According to rVV10, a two-dimensional (2D) nanosheet of monoclinic W$_2$MoS$_6$ (Cm, monoclinic) (2-layer) (remark: doubtful) has an electron affinity of 4.32 eV.

According to GGA-PBE, trigonal AlBN$_2$ (11$\bar{2}$0) (P3m1, trigonal) (film 4.3 angstroms in thickness) has an electron affinity of 3.06 eV.